Calculated properties

| formula | space group | case | experimental value | functional | result |
|---|---|---|---|---|---|
| cubic diamond (C) | - | (111) plane strained biaxially by +1.5%, remaining dimensions unchanged | unstrained C (diamond, Fd-3m): electronic permittivity 5.76, refractive index 2.4 (visible); unstrained C (graphite, P63/mmc): size of the birefringence 0.5 (single crystal) | PBE | lowest Γ-point phonon frequency excluding acoustic modes (imaginary reported as negative) 1240 cm⁻¹; average ε∞ 5.912; long-wavelength refractive index n∞ averaged over polarisation directions 2.432; refractive index difference ne − no -0.037 |
| Ta6AlSnC4 | P-6m2 | - | - | PET-OMAD-S (machine-learned potential) | lowest Γ-point phonon frequency excluding acoustic modes (imaginary reported as negative) 38.74 cm⁻¹ |
| MoWO6 | #123 | - | - | LDA | lowest Γ-point phonon frequency excluding acoustic modes (imaginary reported as negative) -627.2 cm⁻¹ |
| HfVC | #156 | - | - | MACE-MPA-0 (machine-learned potential) | lowest Γ-point phonon frequency excluding acoustic modes (imaginary reported as negative) 144.8 cm⁻¹ |
| PtAg2NiSi4 | #6 | - | - | MACE-MPA-0 (machine-learned potential) | lowest Γ-point phonon frequency excluding acoustic modes (imaginary reported as negative) 28.40 cm⁻¹ |
| AuSbSSe | R3m | - | - | PBEsol | lowest Γ-point phonon frequency excluding acoustic modes (imaginary reported as negative) 37.38 cm⁻¹ |
| Al4As3Sb | #38 | - | - | PBEsol | lowest Γ-point phonon frequency excluding acoustic modes (imaginary reported as negative) 51.84 cm⁻¹ |
| CuO | #131 | ε_[110] = +2%, uniaxial | - | AM05 | lowest Γ-point phonon frequency excluding acoustic modes (imaginary reported as negative) 161.2 cm⁻¹ |
| alpha-GeTe | - | - | - | RPBE | lowest Γ-point phonon frequency excluding acoustic modes (imaginary reported as negative) 102.2 cm⁻¹ |
| LaSbIn2O6 | #155 | - | - | MACE-MPA-0 (machine-learned potential) | lowest Γ-point phonon frequency excluding acoustic modes (imaginary reported as negative) -169.7 cm⁻¹ |
| HfO2 | P42/nmc | at 20 GPa | HfO2 (phase not stated) at ambient pressure: electronic permittivity 4 (from refractive index squared) | PBE | lowest Γ-point phonon frequency excluding acoustic modes (imaginary reported as negative) 119.5 cm⁻¹; average ε∞ 5.111 |
| B20 CoSi | - | ε_biax = -1% in the (001) plane | - | PET-OMat-S (machine-learned potential) | lowest Γ-point phonon frequency excluding acoustic modes (imaginary reported as negative) 185.2 cm⁻¹ |